First-principles data

formula & space group & system & method & result \\
\hline
rhombohedral NaLaFe$_6$Pt$_2$Sb$_{24}$ & R$\bar{3}$ & - & r²SCANh & calculated band gap 0.8 eV \\
orthorhombic ordered Hf$_{0.5}$Zr$_{0.5}$O$_2$ & Pmma & - & r²SCAN & formation energy -3.7 eV per atom \\
monoclinic LaTaO$_4$ & P2$_1$/c & - & r²SCAN & shear modulus 65 GPa; Young's modulus 169 GPa \\
Sc3CoGa11 & P4/mmm & - & r²SCAN & volume 16 Å³ per atom \\
orthorhombic BaMg$_4$Ag & Pmma & - & r²SCAN & volume 28 Å³ per atom \\
triclinic MgNiP$_2$O$_7$ & P1 & - & r²SCAN+U & largest longitudinal piezoelectric stress coefficient 0.96 C/m²; hydrostatic piezoelectric coefficient 1.9 pC/N; largest transverse coefficient e31,f of a clamped film 1.72 C/m² \\
Mn4SbTe4 & I-4 & wavelength: 633, thickness: 10 & r²SCAN & yellowness b* -21; chroma C* 21; share of sunlight that a flat surface absorbs 61 %; transmittance of daylight through a film 10 nm thick 81 %; width of the hyperbolic range of photon energy 0.00 eV; contrast of the reflectance between polarisations at 633 nm 1 points \\
monoclinic Ga$_3$PTe$_3$ & Cc & temperature: 900, bands: hse06, carriers: holes, doping: 19 & strained cells' levels (r²SCAN, without spin-orbit coupling) & holes' deformation potential 2.2 eV \\